r2SCAN+rVV10 predicts that Pm-3m YPd3(100) on P63/mmc YSF(10-10) (remark: this method failed a lab check: work of separation) has an ideal work of separation of 1.31 J m⁻².
r2SCAN+rVV10 with HSE06 band edges predicts that Os(0001) on top of PbO(001) has a φ_Bn of 0.68 eV.
r2SCAN with HSE06 band edges gives AlP(110) covered by HfW2 (remark: this method failed its lab check) a φ_Bn of 0.58 eV and a φ_Bp of 1.68 eV.
r2SCAN+rVV10 with HSE06 band edges predicts that face-centered cubic Au(100) on anti-K2NiF4-type Ca4Bi2O(001) (remark: this method failed a lab check: a barrier's change between two metals on one substrate) has a φ_Bn of 0.67 eV and a φ_Bp of 0.25 eV.
r2SCAN+rVV10 predicts that a monoclinic HfZrO4(001) [ferroelectric hafnia (100)]/trigonal Ge2Sb2Te5(0001) junction has an ideal work of separation of 0.33 J m⁻², a shortest film–substrate distance of 3.20 Å and an interfacial dipole shift of 0.19 eV.
r2SCAN+rVV10 gives Pm-3m ErMg(110) on C2/c SrAl4O7(001) (remark: this method failed a lab check: work of separation) an ideal work of separation of 1.73 J m⁻².
r2SCAN+rVV10 gives P21/m MoTe2(001) on Cmc21 K2Se3(100) (remark: this method failed a lab check: work of separation) an ideal work of separation of 0.22 J m⁻².
r2SCAN predicts that SiGe(110) covered by CoSi has an energy per unit interface area of 1.68 J m⁻².
r2SCAN gives SiGe(110) covered by ZrOs2 an energy per unit interface area of 0.33 J m⁻².
r2SCAN predicts that Sb-doped PtGe2(100)/Ge(001) interface (Sb on Ge site) (0.78·10¹⁴ at./cm²) (remark: the contact is strongly strained; the reference site may not be converged; an idealized interface; this method failed its lab check) has an E(impurity at interface) − E(impurity in bulk Ge) of -1.07 eV and an energy of segregation to the interface from within PtGe2 of -0.79 eV.
r2SCAN+rVV10 predicts that an orthorhombic Sr2SnS4(010)/rhombohedral InSe(0001) junction has an ideal work of separation of 0.24 J m⁻², a shortest film–substrate distance of 3.13 Å and an interfacial dipole shift of -0.15 eV.
r2SCAN+rVV10 predicts that a body-centered cubic V(100)/hexagonal AlN(10-10) junction has a shortest film–substrate distance of 2.04 Å and an interfacial dipole shift of 0.82 eV.
r2SCAN+rVV10 predicts that a kesterite-type Cu2ZnSnS4(100)/monoclinic AlGa3N4(010) [wurtzite (11-20)] junction has an ideal work of separation of 1.02 J m⁻², a shortest film–substrate distance of 1.79 Å and an interfacial dipole shift of 0.69 eV.
r2SCAN+rVV10 predicts that Al3Sc(111) on AlN(10−10) (wurtzite structure) (remark: this method failed its lab check) has an ideal work of separation of 2.22 J m⁻², a metal–substrate work of adhesion W_a (not exceeding 2σ_metal) of 2.22 J m⁻² and an equilibrium wetting angle θ_eq of 61 degrees.
r2SCAN+rVV10 with HSE06 band edges predicts that P42/n Zr3Ge(110) on F-43m LiZnP(110) (remark: this method failed a lab check: a barrier's change between two metals on one substrate) has a φ_Bn of 0.47 eV and a φ_Bp of 1.38 eV.
r2SCAN+rVV10 gives a rhombohedral Bi2Te2Se(0001)/tetragonal CsAgO(110) junction an ideal work of separation of 0.30 J m⁻², a shortest film–substrate distance of 3.61 Å and an interfacial dipole shift of 1.58 eV.
r2SCAN+rVV10 with HSE06 band edges gives cubic PbSe(100) on top of B1 NaH(100) a valence band offset of PbSe with respect to NaH of 1.14 eV.
r2SCAN+rVV10 gives RuAl(110) on top of TiB(210) an interface spacing of 1.75 Å.
r2SCAN predicts that Se-doped Er3Si5(0001)/Si(111) interface (Se on Si site) (1.3·10¹⁴ at./cm²) (remark: a lone dopant may differ; an idealized interface; this method failed its lab check) has an energy on the substitutional site in the interior of Si relative to the main interface site of 1.73 eV, an energy for Si-site substitution in the sixth atomic plane of Si with respect to the main interfacial site of 1.71 eV, an energy at the substitutional site in the third Si atomic layer relative to the main interface site of 1.61 eV, a relative energy E_rel on a lattice site in the 1st atomic plane of Si (main interface site taken as zero) of 0.62 eV, an energy for Si-site substitution in the second Er3Si5 atomic layer with respect to the main interfacial site of 0.00 eV and a ΔE (substituting for Si in bulk Er3Si5, relative to the main interface site) of -0.87 eV.
r2SCAN+rVV10 gives a cubic Mo3Ga(100)/B1 CdO(100) junction (remark: this method failed a lab check: work of separation) an ideal work of separation of 2.32 J m⁻².
r2SCAN with HSE06 band edges predicts that Eu on ZnTe(001) (remark: this method failed a lab check: a barrier's change between two contacts on one III–V crystal; this method failed a lab check: a barrier's change between two nitrides or other such compounds on Si or Ge) has a φ_Bn of 0.68 eV and a φ_Bp of 1.27 eV.
r2SCAN+rVV10 with HSE06 band edges predicts that cubic HfO2(110) on top of cubic antiperovskite Na3OCl(110) has a valence band offset of HfO2 with respect to Na3OCl of 0.76 eV and a conduction band offset of HfO2 with respect to Na3OCl of 2.53 eV.
r2SCAN+rVV10 gives F-43m CdS(110) on P-4m2 AlInP2(112) [zincblende (110)], fit 2 (remark: not checked against measurements) a valence band offset of CdS with respect to AlInP2 of -0.69 eV and a conduction band offset of CdS with respect to AlInP2 of -0.98 eV.
r2SCAN+rVV10 gives Fm-3m Co2FeSi(110) on P-4m2 InGaP2(100) [zincblende (110)] a shortest film–substrate distance of 2.24 Å and an interfacial dipole shift of 0.61 eV.